crystal, space group, system, theory, remark, result, lab value
tetragonal KHCl2, #140, -, PET-MAD-S 1.6 (machine-learned potential), -, shear modulus (Hill average) 9.80 GPa; Young's modulus (Hill average) 24.76 GPa; elastic constant C11 35.60 GPa; elastic constant C12 17.40 GPa; elastic constant C13 9.50 GPa; elastic constant C33 21.62 GPa, -
Na2BeGeSe3S, P1, -1.5% biaxial strain in the (001) plane, r2SCAN, -, static dielectric constant 9.2, -
trigonal ordered Mg0.25Hg0.75Te, #156, -, TM, -, formation energy -0.25 eV/atom, -
rhombohedral Hf3S5Se, #146, -, optB88-vdW, -, formation energy -1.80 eV/atom, -
rhombohedral HfTeH2, #166, -, rVV10, without LO-TO splitting, highest zone-center phonon frequency 1234 cm-1, -
tetragonal TiV2Si2, #127, -, r2SCAN, -, phonon-limited resistivity at 300 K 44.2 μΩ cm, -
trigonal BaCo2F6, #162, +0.8% uniaxial strain along [11-20], r2SCAN, without LO-TO splitting, highest zone-center phonon frequency 449 cm-1, -
orthorhombic V5Ag, #65, -, r2SCAN, -, volume 13.9 Å³/atom, -
tetragonal WMnCoGa, #139, -, r2SCAN, -, bulk modulus 244 GPa, -
tetragonal ordered Cd0.5Zn0.5S, #115, +1.6% uniaxial strain along [001], MS1, -, volume 22.7 Å³/atom, -
cubic Ti2WZn, #225, -, PBEsol, -, phonon-limited resistivity at 300 K 38.6 μΩ cm, -
hexagonal ordered Mo0.5W0.5Se2, #187, -, LDA, -, volume 19.5 Å³/atom, -
hexagonal CdScAu2Si2, #187, -, PBEsol, -, bulk modulus 117 GPa, -
triclinic Lu5InWO12, #1, -, HSE06, -, computed smallest direct gap 4.393 eV, -
monoclinic CaAu2Sn2, #11, -, r2SCAN, -, lowest optical phonon at the zone centre (negative if imaginary) 22.88 cm⁻¹, -
rhombohedral PdAu2Sn4, #166, -, HISS+SOC, -, computed band gap 0.00 eV, -
Ba2SrCaS4, P2/m, +0.75% uniaxial strain along [100], PBEsol, -, lowest optical phonon at the zone centre (negative if imaginary) 68.70 cm⁻¹, -
orthorhombic ordered AuGa0.5Al0.5O2, #58, -, PBEsol, doubtful: two programs disagree under PBEsol, hole mass (harmonic mean over directions) 1.176 m_e, -
tetragonal ScSbO4, #88, -, MACE-MPA-0 (machine-learned potential), -, lowest optical phonon at the zone centre (negative if imaginary) -99.27 cm⁻¹, -
monoclinic ordered Sc0.4In0.2Al0.4N, #12, -1% biaxial strain in the (001) plane, r2SCAN, without LO-TO splitting, highest zone-center phonon frequency 725 cm-1, -
trigonal LaInSiGe, #156, -, HSE06, -, formation energy -0.49 eV/atom, -
rhombohedral Li3TaS3Te, #160, -, PBEsol, -, volume 28.7 Å³/atom, -
B3 beryllium selenide, -, "+1% biaxial strain in the (001) plane, other dimensions held", r2SCAN, -, "energy relative to the unstrained cell 1.967 meV/atom; mean in-plane stress, positive in tension 1.794 GPa", -
tetragonal IrPt3, #123, -, LDA, -, volume 14.5 Å³/atom, -
tetragonal ordered Cs0.5K0.5CaP, #99, -, PBEsol, -, elastic constant C13 17.24 GPa; elastic constant C33 40.06 GPa; elastic constant C44 3.15 GPa; Poisson's ratio (Hill average) 0.336, -
trigonal ordered Mg0.25Hg0.375Zn0.375Se, #156, -, PBEsol, -, computed band gap 0.00 eV, -
monoclinic ordered RaSr0.5Ca0.5Br4, #12, +2% uniaxial strain along [010], r2SCAN, -, volume 36.7 Å³/atom, -
monoclinic rubidium hydrosulfide, #11, -1.5% biaxial strain in the (010) plane, r2SCAN+D3(BJ)-ATM, -, static dielectric constant 5.5, -
stannite-type copper cadmium tin sulfide, -, -, LDA, -, lowest optical phonon at the zone centre (negative if imaginary) 60.46 cm⁻¹, -
AlP, P42/mnm, -, RS-DDH, -, computed band gap 2.52 eV, "AlP (zincblende, F-43m): band gap = 2.45 eV (298 K, indirect)"
monoclinic SrLa2TiO6, #12, -, B3PW91, -, computed smallest direct gap 5.132 eV, -
rhombohedral La2PbSnO6, #148, -, r2SCAN, -, bulk modulus 98 GPa, -